Simulation summary

Formula	Case	Functional	Remark	Result
clean NiAl(110) surface	O atom (bonded to C; O-C 1.16 Å; one of 2 alike) of intact adsorbed Ni(CO)4, coverage = 1.08/nm2	PBEsol ΔSCF on r2SCAN+rVV10 geometries	its lab check passed, but had no case like this; partly dissociated, with a bond stretched by over 18%; at best metastable, as a reacted form is lower	BE(O 1s) relative to the Fermi edge with single-line experimental calibration 531.77 eV
amorphous Al2O3 with 7.2 OH per nm²	surface O atom (bonded to 3 Al; 3.0 Å below the adsorbate-free surface's top heavy atom) beside reacted SiMeCl3 (split into CH3Cl2Si (on O) and Cl (with no bond to the surface)), coverage 0.90 per nm²	PBEsol ΔSCF on r2SCAN+rVV10 geometries	its lab check passed, but had no case like this; one small patch, and a learned potential made the glass; the surface is metastable, as it has a lower form; other products may be lower	E_B(O 1s) (adsorbate-free surface E_vac = 0, calibrated to one experimental line) 535.76 eV; E_B(O 1s) − E_B(substrate O 1s) -0.28 eV